Calculated properties

DFT-r2SCAN run on CoZr3Se6 in R-3 finished: volume = 22.5 Å³ per atom
DFT-r2SCAN run on Gd2Re2Si2B in C2/m finished: volume = 17.7 Å³ per atom
DFT-r2SCAN run on NbW14Mo in Cmmm finished: volume = 16.0 Å³ per atom
r2SCAN+rVV10 run on LiTlZrCl6 in P-31c finished: volume = 27.9 Å³ per atom
r2SCAN+rVV10 run on Ag2Zn2Cl7 in C2/m finished: volume = 25.8 Å³ per atom
r2SCAN+rVV10 run on La2InSb4 in P-4m2 finished: volume = 30.7 Å³ per atom
DFT-r2SCAN run on ZrNi4Al8 in I4/mmm finished: volume = 13.7 Å³ per atom
DFT-r2SCAN run on La2IrPt3Al4 in P-4m2 finished: volume = 19.2 Å³ per atom